Computed values

Mn in place of Al at the Σ = 3 (112) symmetric tilt grain boundary (tilt axis [1-10]) in L1_2 Al3Sc, most open Al substitutional site, solute coverage 1/1.64 nm⁻² | r2SCAN (remark: not checked against measurements) | solute segregation energy, referenced to a substitutional site in bulk Al3Sc (negative values favour segregation): 0.11 eV